DFT results

compound & space group & case & functional & calculated band gap [eV] \\
\hline
NbW6Mo5 & Immm & - & r2SCAN+SOC & 0.00 \\
rhombohedral HfTi2C2 (hafnium titanium carbide) & R-3m & (11-20)-oriented surface, 6.3 Å film & DFT (PBEsol) & 0.00 \\
monoclinic Ba3Sr3Ta2N6 (barium strontium tantalum nitride) & Pm & - & LAK & 1.28 \\
orthorhombic CsCNSe & Pnma & - & HSEsol & 4.66 \\
orthorhombic intermetallic Sc2Co2Zn(100) surface & Immm & 7.9 Å film & rev-vdW-DF2 & 0.00 \\
orthorhombic KSnH (potassium tin hydride) & Ama2 & (100)-oriented surface, 11.7 Å film & DFT (r2SCAN) & 0.23 \\
trigonal In6N3PAs2(10-10) surface & P31m & 11.5 Å film & hybrid DFT (HSE06) & 0.33 \\
tetragonal Cs2GeF2Cl4(100) surface & I4/mmm & 14.0 Å film & HSEsol+SOC & 4.66 \\
triclinic Cd2CoAs2O8 & P-1 & - & DFT (r2SCAN) & 0.82 \\
monoclinic Ag2B2SSe3(100) surface & C2 & 9.0 Å film & hybrid DFT (HSE06) & 2.60 \\
monoclinic intermetallic Ca4IrCu(001) surface & C2/c & 8.0 Å film & r2SCAN+D3(BJ)-ATM+SOC & 0.00 \\
cubic intermetallic BaSrAgBi(110) surface & F-43m & 8.6 Å film & DFT (r2SCAN) & 0.19 \\
Ta3Ti2WRu6 & Imm2 & - & DFT (PBEsol) & 0.00 \\
monoclinic La3BiTe2 (lanthanum bismuth telluride) & C2/m & - & hybrid DFT (HSE06) & 0.00 \\
orthorhombic SrMgGe (strontium magnesium germanide) & Pnma & (100)-oriented surface, 11.6 Å film & SCAN & 0.00 \\
intermetallic Sc2ZrZn & - & (110)-cut slab, about 9 Å thick (on the ordered crystal's own axes), with Y for the outermost Sc & DFT (PBEsol) & 0.00 \\
hexagonal Ti4InSiC2(11-20) surface & P-6m2 & 4.6 Å film & hybrid DFT (HSE06) & 0.00 \\
rhombohedral intermetallic SrCa2Zn2Ga2(11-20) surface & R-3m & 6.7 Å film & HSE12 & 0.00 \\
rhombohedral V2Mn3CoSi2 (vanadium manganese cobalt silicide) & R3m & (11-20)-oriented surface, 3.9 Å film & PBEsol+DMFT & 0.00 \\
tetragonal Zr2TiSi2 (zirconium titanium silicide) & P4/mbm & (100)-oriented surface, 6.8 Å film & GAM & 0.00 \\
tetragonal Ba2TeH2(100) surface & I4/mmm & 13.0 Å film & hybrid DFT (HSE06) & 1.01 \\
tetragonal intermetallic MgHfZrZn(110) surface & P4mm & 10.9 Å film & DFT (r2SCAN) & 0.00 \\
orthorhombic La4PdPtN4 (lanthanum palladium platinum nitride) & Cmmm & - & vdW-DF3-opt1 & 0.00 \\
tetragonal intermetallic Zr8CuNiGa2 & P422 & - & DFT-LDA & 0.00 \\
Ca4GeS5 & - & (100)-cut slab, about 9 Å thick (on the ordered crystal's own axes) & HSEsol & 2.87 \\
rhombohedral intermetallic Ca4La(11-20) surface & R-3m & 7.6 Å film & hybrid DFT (HSE06) & 0.00 \\
CoCu3Al6 & P3m1 & - & DFT (PBEsol) & 0.00 \\
intermetallic NiFe & - & (110)-cut slab, about 10 Å thick ({110} on the underlying cubic axes), with Co for the outermost Fe & hybrid DFT (HSE06) & 0.00 \\
hexagonal intermetallic CaHgSn(10-10) surface & P63mc & 12.5 Å film & BEEF-vdW & 0.00 \\
orthorhombic MgB2C2 & Pnnm & - & mBEEF & 1.70 \\
monoclinic Al6AsP5 & Cm & - & HSE06@PBE & 2.23 \\
tetragonal VPd2NiGe2 (vanadium palladium nickel germanide) & P-4m2 & (001)-oriented surface, 19.9 Å film & DFT (PBEsol) & 0.00 \\